First-principles data

## a 3-layer stack of BN in Ab Ca Ac stacking, sites lettered from the bottom, anions in capitals
optB86b-vdW results
remark: not checked against measurements
out-of-plane distance between the interfacial atomic planes of layers 1 and 2 from the bottom: 3.256 Å
out-of-plane distance between the interfacial atomic planes of layers 2 and 3 from the bottom: 3.272 Å

## 5-layer stack of MoS2 in AbA BcB CbC BaB AbA stacking, registry given bottom first, anions in caps
r²SCAN+rVV10 results
out-of-plane distance between the interfacial atomic planes of layers 1 and 2 from the bottom: 3.098 Å
out-of-plane distance between the interfacial atomic planes of layers 2 and 3 from the bottom: 3.109 Å
out-of-plane distance between the interfacial atomic planes of layers 3 and 4 from the bottom: 3.090 Å
out-of-plane distance between the interfacial atomic planes of layers 4 and 5 from the bottom: 3.117 Å

## a 3-layer stack of WS2 in AbA BcB AbA stacking, sites lettered from the bottom, anions in capitals
DFT-LDA results
remark: not checked against measurements
out-of-plane distance between the interfacial atomic planes of layers 1 and 2 from the bottom: 2.937 Å
out-of-plane distance between the interfacial atomic planes of layers 2 and 3 from the bottom: 2.937 Å

## 4-layer WSe2 with AbA BcB CbC BaB stacking, registry given bottom first, anions in caps
r²SCAN+rVV10 results
out-of-plane distance between the interfacial atomic planes of layers 1 and 2 from the bottom: 3.279 Å
out-of-plane distance between the interfacial atomic planes of layers 2 and 3 from the bottom: 3.260 Å
out-of-plane distance between the interfacial atomic planes of layers 3 and 4 from the bottom: 3.279 Å